First-principles data

Ga3Al2As3P2 (Cm), +1.5% shear strain between [001] and [010] | MACE-MPA-0 (machine-learned potential) (remark: without LO-TO splitting) | highest zone-center phonon frequency 410 cm⁻¹
Sc$_{5}$Co$_{4}$Ni (#123), ε_[100] = +1.6%, uniaxial | SevenNet-l3i5 (machine-learned potential) (remark: without LO-TO splitting) | highest zone-center phonon frequency 293 cm⁻¹
NaAl2S3I (Cm) | DFT-PBEsol (remark: without LO-TO splitting) | highest zone-center phonon frequency 478 cm⁻¹
Ni$_{3}$Sn$_{4}$ (#12), at 15 GPa | DFT-r2SCAN (remark: without LO-TO splitting) | highest zone-center phonon frequency 294 cm⁻¹